[PBEsol+SOC] (001) UMn₄P₂ surface (space group P4₂/mnm), 8.9 Å film (remark: doubtful): calculated electronic band gap = 0.00 eV
[LDA] CaIn2Ir4Sn4, (001) film, about 14 Å thick (on the ordered crystal's own axes): E_vac − E_F = 4.86 eV
[PBEsol] TaW₂Mo₄ (space group I4mm): N(E) within ~0.2 eV of E_F = 0.396 states/eV per atom, isotropic shear modulus μ (Hill approximation) = 133.5 GPa, E_VRH = 346.1 GPa, c11 = 504.6 GPa, c12 = 171.9 GPa, c13 = 174.3 GPa
[PBEsol] Cs₂AlHF₄ (space group P4/mmm): mean atomic volume = 20.2 Å^3/atom
[LDA] PtNi5Al6 (space group P4/mmm), neutral Ni-on-Pt antisite, 48-atom cell, from the pure elements (remark: doubtful: it includes the strain energy of another functional's geometry): defect formation enthalpy ΔH_f = 0.65 eV
[r2SCAN+D3(BJ)] Zr4S5SeTe2 (space group Pm), As substituting for S (site 5 of 5), 1 in 15 (remark: doubtful): substitution energy E_sub = 2.30 eV
[r2SCAN+D3(BJ)] (110) RuRh₂Ga₃ surface (space group P4/mmm), 8.5 Å film: surface energy σ = 2.11 J/m2
[PET-OMat-S (machine-learned potential)] HfZrN₂ (space group Pmmn): min. optical phonon freq. at Γ (imag. as negative) = 109.6 cm^-1
[HSE06] (001) W₃GaAl₃Ge₂ surface (space group C2), 20.0 Å film: N(E) within ~0.2 eV of E_F = 0.283 states/eV per atom
[PBEsol] LaNiGe (space group P6₃/mmc) (remark: without LO-TO splitting): maximum zone-center phonon frequency (no LO-TO splitting) = 242 cm^-1
[r²SCAN] Sr₂Au₃Ag (space group Cm): mean atomic volume = 24.8 Å^3/atom
[HISS+SOC] (100) CdHg₂S₃ surface (space group I4̄m2), 6.2 Å film: calculated minimum vertical band gap = 2.294 eV
[PBEsol] Ti2ZnGe3, (110) film, about 8 Å thick (on the ordered crystal's own axes), with Zr for the outermost Ti: E_vac − E_F = 4.01 eV
[HSEsol] Ru₂NiAl₂ (space group I4mm), neutral Al vacancy (V_Al) (8-fold site), 25-atom cell: N(E) within ~0.4 eV of E_F = 0.704 states/eV per atom
[r2SCAN+SOC] (110) Zr₂NbAu surface (space group P4/mmm), 7.3 Å film: N(E) within ~0.2 eV of E_F = 1.209 states/eV per atom
[HSE06] TiNi4 (space group I4/m), (110) surface, 15.9 Å film (remark: doubtful: it includes the strain energy of another functional's geometry): surface energy σ = 2.30 J/m2
[rev-vdW-DF2] HfIr3B4 (space group P63/m), neutral Hf-on-Ir antisite, 32-atom cell, from the pure elements (remark: doubtful: it includes the strain energy of another functional's geometry): defect formation enthalpy ΔH_f = 0.12 eV
[TASK] ZrSe2 (space group R-3m), sheet, 3 layers (remark: doubtful): CBM effective mass = 0.41 m_0
[HSE06] Ni₅SiAs (space group P4/mmm): N(E) within ~0.4 eV of E_F = 0.377 states/eV per atom
[HSE06] Cr₃C₂ (space group Cmcm), W substituting for Cr (W_Cr) (site 1 of 2), 1 in 18: N(E) within ~0.4 eV of E_F = 0.470 states/eV per atom
[PBEsol] CaPtGe (space group P31m), Sn substituting for Ge (Sn_Ge), 1 in 9: N(E) within ~0.4 eV of E_F = 0.448 states/eV per atom
[PET-OMAD-S (machine-learned potential)] Pd₅AuBi₂ (space group I4/mmm): mean atomic volume = 17.3 Å^3/atom
[r²SCAN] TiNb₃ (space group Fm3̄m), neutral Nb vacancy (V_Nb) (next to 4 Nb and 4 Ti), 32-atom cell: N(E) within ~0.4 eV of E_F = 1.466 states/eV per atom
[vdW-DF2] MnAg7AuCu2 (space group Cm) (remark: doubtful: it includes the strain energy of another functional's geometry): ΔH_mix relative to MnAu₈Cu₂ (C2/m) and MnAg₈Cu₂ (C2/m) = -15.07 meV atom⁻¹